Computed values

Calculations on the band of the rock of CH3 bonded to N (the 2nd highest in wavenumber of 3 such; one mode per cell) at the reacting site before the step O-H* + (O)2Hf(C5H5)(NMe2)* → (O)3Hf(C5H5)* + HNMe2 (earlier: HfCp(NMe2)3 binds at O-H and loses NMe2 as HNMe2, then the grafted group loses NMe2 as HNMe2 to another O-H) on a-SiO2 surface at a coverage of 4.1 OH/nm² (1.5 nm² cell) with rev-vdW-DF2 (remark: such values missed their lab check in r2SCAN+rVV10; one small patch, and a learned potential made the glass) yield a vibrational frequency in the harmonic approximation of 1111 cm-1.